With DFT (PBE), we obtain for intermetallic ScTaGa2 (space group Pmm2) (remark: doubtful: it includes the strain energy of another functional's geometry) a ΔEf of -0.19 eV per atom. Calculations on intermetallic FePt3Ni2 (space group Pmmm) with EAM (force field) yield a G_VRH of 55.95 GPa and a Young's modulus (Voigt–Reuss–Hill average) of 154.3 GPa.